DFT results

| Compound | Space group | Case | Theory | Remark | Result |
|---|---|---|---|---|---|
| Mo8W2NbTa | P-1 | under biaxial strain of +1.2% in the (100) plane | r2SCAN meta-GGA | doubtful | energy relative to the unstrained cell 5.985 meV/atom |
| Sn2Au2Ba | P2_1/m | - | DFT (PBEsol) | - | calculated band gap 0.00 eV |
| Mn2Ge | P6_3/mmc | - | DFT (PBEsol) | without LO-TO splitting | top optical phonon 306 cm⁻¹ |
| LiN3 | R-3m | - | HSE06+BSE | - | binding energy of the lowest direct exciton 3.369 eV |